- tetragonal Ta<sub>2</sub>Mo<sub>2</sub>TiC<sub>5</sub> (space group I4/mmm): SevenNet-l3i5 (machine-learned potential) formation enthalpy -0.43 eV per atom